DFT results

Task: estimate the DFT-PBE result for BeLa2Sb2Te (P-6m2, #187).
Answer: formation enthalpy -0.61 eV atom⁻¹

Task: estimate the optB88-vdW result for Y2PN (P4/mmm).
Answer: formation enthalpy -1.67 eV atom⁻¹

Q: What does PET-OMAD-S (machine-learned potential) give for In2GaAl2N5 (R3m, #160)?
A: The formation enthalpy is -0.62 eV atom⁻¹.

Task: estimate the DFT (LDA) result for SnBiBr (P3m1, #156) (remark: doubtful: it includes the strain energy of another functional's geometry).
Answer: formation enthalpy -0.29 eV atom⁻¹

Q: What does DFT-PBE give for BaIn4Ge3 (P4/mmm, #123)?
A: The formation enthalpy is -0.12 eV atom⁻¹.

Q: What does MACE-MPA-0 (machine-learned potential) give for Na6MgO4 (P63mc)?
A: The formation enthalpy is -1.57 eV atom⁻¹.

Task: estimate the DFT-PBE result for Be2Zn3S4Se (R3m).
Answer: formation enthalpy -0.81 eV atom⁻¹

Task: estimate the DFT (LDA) result for CaZnO2 (C2/m, #12).
Answer: formation enthalpy -2.37 eV atom⁻¹